First-principles data

At the HSE06 level, the (Si<sub>Zr</sub> + N<sub>O</sub>) complex in monoclinic O<sub>2</sub>Zr (charge +2, spin 1/2, on the O site with 3 Zr at a mean 2.09 Å, about C1 symmetry, nucleus: Zr with 7 O at 2.04 to 2.33 Å, 4.4 Å from the atom with the most spin) (remark: the isotropic part is numerically unsure by about 3 MHz; the isotropic part lacks core polarization) shows an isotropic component of the ⁹¹Zr hyperfine tensor of -3.87 MHz.